DFT results

Task: estimate the HSE03 result for trigonal ZnCdMgS₃ in P3m1, #156.
Answer: calculated direct gap Eg,dir 2.195 eV

Task: estimate the optB88-vdW result for scheelite-type HfGeO₄ (applied [100]–[001] shear of +2.25%).
Answer: calculated direct gap Eg,dir 4.449 eV

Task: estimate the DFT (PBE) result for tetragonal Ga₂YLaO₆ in P4/mmm, #123.
Answer: calculated direct gap Eg,dir 3.129 eV

Q: What does GW (G0W0 from PBE) give for orthorhombic ZnBe₃O₄ in Amm2, #38 (+2.25% axial strain along [010] at fixed cross-section)?
A: The calculated direct gap Eg,dir is 5.795 eV.